Computed values

Sr<sub>3</sub>SeTe<sub>2</sub> in C2/m, no. 12, point defect P<sub>Se</sub>, 1 of 5 replaced by PBEsol (remark: doubtful) → substitution energy 3.01 eV
Zn<sub>5</sub>STe<sub>4</sub> in Cm, no. 8, point defect I<sub>Te</sub> (site 2 of 2), 1 of 12 replaced by optB86b-vdW (remark: doubtful: it includes the strain energy of another functional's geometry) → substitution energy 0.75 eV
TaCr<sub>2</sub> in Fd-3m, no. 227, point defect Co<sub>Ta</sub>, 1 of 8 replaced by PBEsol → substitution energy 1.65 eV
HfCl<sub>2</sub>Br<sub>2</sub> in P2/c, no. 13, point defect Se<sub>Br</sub>, 1 of 12 replaced by MACE-MPA-0+D3(BJ) (machine-learned potential) → substitution energy 1.90 eV
Hf<sub>3</sub>Co<sub>2</sub>Zn<sub>3</sub> in P31m, no. 157, point defect Fe<sub>Co</sub>, 1 of 6 replaced by r2SCAN+rVV10 → substitution energy 0.78 eV
Ca<sub>2</sub>Ir<sub>2</sub>GaAl in C2/c, no. 15, point defect Ag<sub>Ir</sub>, 1 of 8 replaced by PET-OMat-S (machine-learned potential) → substitution energy 0.91 eV
A15 Ta3Au in Pm-3n, Mn substituting for Au, 1 in 8 by r2SCAN → substitution energy -0.14 eV
TiHf<sub>2</sub>TaSe<sub>8</sub> in P2/m, no. 10, point defect Cl<sub>Se</sub> (site 2 of 4), 1 of 16 replaced by HSE06+D3(BJ) (remark: doubtful: it includes the strain energy of another functional's geometry) → substitution energy -0.58 eV
CaIn<sub>5</sub>O<sub>8</sub> in F-43m, no. 216, point defect Pb<sub>In</sub> (4-fold site), 1 of 20 replaced by TM (remark: doubtful: it includes the strain energy of another functional's geometry) → substitution energy 0.11 eV
Mg<sub>2</sub>TeCl<sub>2</sub> in R-3m, no. 166, point defect Sb<sub>Te</sub>, 1 of 7 replaced by rVV10 → substitution energy 1.58 eV
Ga<sub>4</sub>NAs<sub>2</sub>Sb in I-4, no. 82, point defect O<sub>N</sub>, 1 of 4 replaced by optB88-vdW (remark: doubtful: it includes the strain energy of another functional's geometry) → substitution energy -1.67 eV
NbTi<sub>3</sub>O<sub>8</sub> in Cm, no. 8, point defect F<sub>O</sub> (site 3 of 8), 1 of 24 replaced by HSE06 (remark: doubtful: it includes the strain energy of another functional's geometry) → substitution energy 0.84 eV
Mg<sub>2</sub>HfPd<sub>9</sub> in P4/mmm, no. 123, point defect Zn<sub>Mg</sub>, 1 of 4 replaced by PBEsol → substitution energy 0.62 eV
Zn<sub>2</sub>InPN<sub>4</sub> in Pmn2<sub>1</sub>, no. 31, point defect Hg<sub>In</sub>, 1 of 4 replaced by MACE-MPA-0 (machine-learned potential) → substitution energy 2.53 eV
NbCrN in P4/nmm, Al substituting for Cr, 1 in 8 by MACE-MPA-0 (machine-learned potential) → substitution energy -0.03 eV
Hf<sub>2</sub>Cr<sub>3</sub>Mn in R-3m, no. 166, point defect Zr<sub>Hf</sub>, 1 of 8 replaced by PBEsol → substitution energy 0.20 eV
UReB3 in P63/mmc, La substituting for U, 1 in 6 by PET-OMat-S (machine-learned potential) → substitution energy 1.66 eV
RuTlF<sub>6</sub> in R-3, no. 148, point defect Ti<sub>Ru</sub>, 1 of 4 replaced by PBEsol → substitution energy -6.66 eV
InAlP2 in Aem2, Sn substituting for In (site 1 of 2), 1 in 8 by HSE06 (remark: doubtful: it includes the strain energy of another functional's geometry) → substitution energy 1.57 eV
V<sub>6</sub>AlGe in Pm-3, no. 200, point defect As<sub>Ge</sub>, 1 of 4 replaced by MACE-MPA-0 (machine-learned potential) → substitution energy -0.24 eV
Ni3Si in Pm-3m, Be substituting for Ni, 1 in 24 by r2SCAN → substitution energy -0.25 eV
Ga<sub>4</sub>SnSb<sub>2</sub>Te in I-42m, no. 121, point defect Bi<sub>Te</sub>, 1 of 4 replaced by BEEF-vdW → substitution energy 0.86 eV
Au<sub>2</sub>Ag<sub>7</sub>Sn<sub>3</sub> in Amm2, no. 38, point defect Al<sub>Sn</sub> (next to 6 Ag and 6 Sn), 1 of 9 replaced by r2SCAN+SOC (remark: doubtful: it includes the strain energy of another functional's geometry) → substitution energy -0.39 eV
Pt7Cu in Fm-3m, Mg substituting for Pt (next to 2 Cu and 10 Pt), 1 in 28 by PBEsol → substitution energy -1.74 eV
YNb<sub>2</sub>Pd<sub>9</sub> in I4/mmm, no. 139, point defect Co<sub>Pd</sub> (site 1 of 4), 1 of 18 replaced by PET-OMat-S (machine-learned potential) → substitution energy 1.83 eV
V<sub>4</sub>Cr<sub>3</sub>Ir in P4/mmm, no. 123, point defect Zr<sub>V</sub>, 1 of 16 replaced by PET-OMAD-S (machine-learned potential) → substitution energy 1.19 eV
Ti<sub>4</sub>NbAl<sub>11</sub> in P4mm, no. 99, point defect Zr<sub>Nb</sub>, 1 of 4 replaced by r2SCAN+D3(BJ) → substitution energy 0.10 eV
CdHgZn<sub>2</sub>Se<sub>4</sub> in Pmm2, no. 25, point defect In<sub>Hg</sub>, 1 of 4 replaced by optPBE-vdW (remark: doubtful: it includes the strain energy of another functional's geometry) → substitution energy -0.35 eV
TiPt<sub>2</sub>Se<sub>3</sub>Te<sub>3</sub> in P3m1, no. 156, point defect Bi<sub>Te</sub> (site 3 of 3), 1 of 12 replaced by optPBE-vdW (remark: doubtful: it includes the strain energy of another functional's geometry) → substitution energy 0.21 eV
delta3-MoN, point defect Pd<sub>Mo</sub> (site 1 of 2), 1 of 16 replaced by PBEsol (remark: doubtful: a reported test of magnetic order or of stability may not show what is said of it) → substitution energy 3.30 eV
Ir5Al in Cmmm, Pt substituting for Ir (site 1 of 3), 1 in 30 by PBEsol → substitution energy -0.29 eV
Zn<sub>3</sub>N<sub>2</sub> in Ia-3, no. 206, point defect Cd<sub>Zn</sub>, 1 of 24 replaced by PBEsol+D3 (remark: doubtful: it includes the strain energy of another functional's geometry) → substitution energy 1.10 eV